[HSE06] wurtzite GaN in P63mc, Fe on Ga's site next to Zn on Ga's site, charge -1, spin 5/2, about Cs symmetry, nucleus: Ga with 4 N at 1.94 to 1.95 Å, 3.19 Å from the atom with the most spin (remark: the isotropic part lacks core polarization): principal ⁶⁹Ga hyperfine value (smallest in size) = 4.78 MHz, principal ⁶⁹Ga hyperfine value (middle in size) = 5.56 MHz, principal ⁶⁹Ga hyperfine value (largest in size) = 7.84 MHz